Within r²SCAN on r²SCAN+rVV10 geometries, a surface Cu atom (bonded to 8 Cu, and to 2 C of the adsorbate; 0.2 Å above the adsorbate-free surface's top heavy atom) beside intact adsorbed hexafluoroacetylacetone (enol) on pristine Cu(100) (coverage 0.99 per nm²) is found to have a ground-state Bader charge of Cu of 0.14 e and a net Bader charge of the core-ionized copper atom, core-hole charge included of 0.62 e.